First-principles data

## Fe2Co3Pt5 (space group P4/mmm)
WC results
electronic DOS in a window of about ±0.4 eV centered on the Fermi energy: 1.063 states/eV per atom
electron spin polarization in an energy window around E_F: -48.83 %
maximum atom-resolved spin moment: 2.814 Bohr magnetons

## rhombohedral Cu2Ni3Ru2 (space group R-3m), Ni-site Au (Au_{Ni}) (next to 12 Ni), 16.7% Au-doped
r²SCAN results
electronic DOS in a window of about ±0.4 eV centered on the Fermi energy: 0.992 states/eV per atom
electron spin polarization in an energy window around E_F: -36.08 %
maximum atom-resolved spin moment: 0.838 Bohr magnetons

## monoclinic AlSc2Ca2Se6 (space group C2/m)
AM05 results
electronic DOS in a window of about ±0.4 eV centered on the Fermi energy: 0.355 states/eV per atom

## hexagonal Al5W (space group P6_322), Al-site Sb (Sb_{Al}) (site 1 of 3), 1 out of 30
r2SCAN-L results
electronic DOS in a window of about ±0.4 eV centered on the Fermi energy: 0.242 states/eV per atom

## rhombohedral Rh3Ca2As (space group R-3m), neutral interstitial B (B_{i}), simulation box of 24 atoms
SG4 results
electronic DOS in a window of about ±0.4 eV centered on the Fermi energy: 0.519 states/eV per atom

## monoclinic Al2Cu3CoTi2 (space group Pm)
optB88-vdW results
electronic DOS in a window of about ±0.4 eV centered on the Fermi energy: 0.711 states/eV per atom

## orthorhombic FeNb2Ta3 (space group Cmmm), neutral vacancy on the Ta sublattice (V_{Ta}) (next to 4 Fe, 4 Nb and 6 Ta), simulation box of 24 atoms
r²SCAN results
electronic DOS in a window of about ±0.4 eV centered on the Fermi energy: 1.100 states/eV per atom
electron spin polarization in an energy window around E_F: -0.21 %
total magnetization of the cell: 4.048 Bohr magnetons
maximum atom-resolved spin moment: 2.317 Bohr magnetons

## tetragonal Ti3CrC2N2 (space group P4mm), neutral vacancy on the N sublattice (V_{N}) (next to 4 Cr and 2 Ti), simulation box of 32 atoms
PBEsol results
electronic DOS in a window of about ±0.4 eV centered on the Fermi energy: 0.356 states/eV per atom
total magnetization of the cell: 0.000 Bohr magnetons
maximum atom-resolved spin moment: 1.905 Bohr magnetons

## NiAgRuCu2Al5 (space group Cm)
optB86b-vdW results
electronic DOS in a window of about ±0.4 eV centered on the Fermi energy: 0.357 states/eV per atom

## trigonal TaHf2S5Te (space group P3m1), S-site Cl (Cl_{S}) (site 4 of 5), 1 out of 20
r²SCAN results
electronic DOS in a window of about ±0.4 eV centered on the Fermi energy: 0.390 states/eV per atom

## cubic AuNiNb6 (space group Pm-3), neutral vacancy on the Au sublattice (V_{Au}), simulation box of 32 atoms
vdW-DF-cx results
electronic DOS in a window of about ±0.4 eV centered on the Fermi energy: 1.175 states/eV per atom

## monoclinic Sb2AsS2 (space group C2/m), S-site Al (Al_{S}) (3-fold site), 12.5% Al-doped
rVV10 results
electronic DOS in a window of about ±0.4 eV centered on the Fermi energy: 0.233 states/eV per atom

## orthorhombic Ni2MoSi3 (space group Pmc2_1), neutral Ni-on-Si antisite defect (Ni_{Si}) (9-fold site), simulation box of 24 atoms
vdW-DF-cx results
electronic DOS in a window of about ±0.4 eV centered on the Fermi energy: 0.502 states/eV per atom

## Ti2Sn2SSe7 (space group P1), neutral Se vacancy (site 4 of 5), 36-atom cell
mBEEF results
electronic DOS in a window of about ±0.4 eV centered on the Fermi energy: 0.236 states/eV per atom

## tetragonal In3Au4Ba2Sb (space group P-4m2), neutral vacancy on the Au sublattice (V_{Au}) (site 1 of 3), simulation box of 30 atoms
HSE06 results
electronic DOS in a window of about ±0.4 eV centered on the Fermi energy: 0.419 states/eV per atom

## rhombohedral Ga6PtHf (space group R-3m), Hf-site Ta (Ta_{Hf}), 12.5% Ta-doped
LDA results
electronic DOS in a window of about ±0.4 eV centered on the Fermi energy: 0.300 states/eV per atom

## cubic InPdZr6 (space group Pm-3), In-site Cd (Cd_{In}), 1 out of 4
HSE06 results
electronic DOS in a window of about ±0.4 eV centered on the Fermi energy: 0.806 states/eV per atom

## monoclinic Nb3TaAs2P2 (space group C2), As-site S (S_{As}) (site 2 of 2), 1 out of 8
HSE06 results
electronic DOS in a window of about ±0.4 eV centered on the Fermi energy: 0.214 states/eV per atom

## hexagonal GaMg2 (space group P-62c)
PBEsol results
remark: doubtful
electronic DOS in a window of about ±0.4 eV centered on the Fermi energy: 0.333 states/eV per atom

## orthorhombic W5Nb2Ta2 (space group Immm)
r2SCAN-L results
electronic DOS in a window of about ±0.4 eV centered on the Fermi energy: 0.679 states/eV per atom

## Ca8As5S (space group I-4)
r2SCAN+SOC results
electronic DOS in a window of about ±0.4 eV centered on the Fermi energy: 0.460 states/eV per atom

## La3Cu2BiO8 (space group P4mm), Co substituting for Cu (site 1 of 2), 1 in 4
PBEsol results
electronic DOS in a window of about ±0.4 eV centered on the Fermi energy: 0.224 states/eV per atom
maximum atom-resolved spin moment: 1.889 Bohr magnetons

## orthorhombic Pd5Si (space group Cmcm)
r2SCAN+D3(BJ) results
electronic DOS in a window of about ±0.4 eV centered on the Fermi energy: 0.635 states/eV per atom

## triclinic PdMg11Ca (space group P-1), neutral interstitial He (He_{i}), simulation box of 26 atoms
PBEsol results
electronic DOS in a window of about ±0.4 eV centered on the Fermi energy: 0.468 states/eV per atom

## rhombohedral IrCa2B (space group R3m), neutral vacancy on the B sublattice (V_{B}), simulation box of 28 atoms
r²SCAN results
electronic DOS in a window of about ±0.4 eV centered on the Fermi energy: 0.536 states/eV per atom

## Zr2Si (space group I4/mcm), Co substituting for Si, 1 in 8
r²SCAN results
electronic DOS in a window of about ±0.4 eV centered on the Fermi energy: 0.743 states/eV per atom

## rhombohedral Ti2WSi2C5 (space group R3m), C-site B (B_{C}) (site 3 of 5), 1 out of 20
PBEsol results
electronic DOS in a window of about ±0.4 eV centered on the Fermi energy: 0.261 states/eV per atom

## tetragonal CuZr4P (space group P4/mcc), neutral Zr-on-Cu antisite defect (Zr_{Cu}), simulation box of 24 atoms
optB88-vdW results
electronic DOS in a window of about ±0.4 eV centered on the Fermi energy: 0.881 states/eV per atom

## Sn5Ge3Si4 (space group Pm), P substituting for Sn (site 5 of 5), 1 in 10
HISS results
electronic DOS in a window of about ±0.4 eV centered on the Fermi energy: 0.143 states/eV per atom

## Y8Si3Te3Se (space group R-3m), neutral Te vacancy, 30-atom cell
LDA results
electronic DOS in a window of about ±0.4 eV centered on the Fermi energy: 0.524 states/eV per atom

## monoclinic Cu6Pd6La (space group C2/m)
HSE06 results
electronic DOS in a window of about ±0.4 eV centered on the Fermi energy: 0.233 states/eV per atom

## rhombohedral Y2NO (space group R-3m)
PBEsol results
electronic DOS in a window of about ±0.4 eV centered on the Fermi energy: 0.243 states/eV per atom